DFT results

Calculations on Ba2ZnO2Br2 (space group #12) (gap: HSE06, wavelength: 589, thickness: 500) with r2SCAN+rVV10 with independent particles and HSE06's gap, where absorption reaches 1 per μm (remark: by direct transitions alone, 0.08 eV above the indirect gap) yield a photon energy at which the absorption coefficient reaches 1 μm⁻¹ of 5.39 eV.

With r2SCAN with independent particles and HSE06's gap, where absorption reaches 1 per μm, we obtain for K2NaGaP2 (space group Ibam) (gap: HSE06, wavelength: 589, thickness: 500) a photon energy at which the absorption coefficient reaches 1 μm⁻¹ of 2.42 eV.

Calculations on CsK2Cu3As2 (space group #166) (gap: own, wavelength: 589, thickness: 500) with r2SCAN+rVV10 with independent particles and r2SCAN+rVV10's gap, where absorption reaches 1 per μm yield a photon energy at which the absorption coefficient reaches 1 μm⁻¹ of 1.26 eV.

Calculations on CaAl2Se4 (space group #66) with r2SCAN with independent particles and G0W0's gap, where absorption reaches 1 per μm (remark: by direct transitions alone, 0.24 eV above the indirect gap) yield a photon energy at which the absorption coefficient reaches 1 μm⁻¹ of 4.78 eV.